Simulation summary

We ran RPA@PBEsol on Co3C (R-3c) (remark: doubtful: it includes the strain energy of another functional's geometry) and found that its enthalpy of formation is 0.23 eV per atom. Measurements on Co3C (Pnma) find a formation enthalpy of 3.95 kcal/mol (298 K).

When TiSi (P213) (on the lattice of MnSi) is calculated with DFT-PBEsol, the density of states within about 0.2 eV of the Fermi energy is 0.689 states/eV per atom.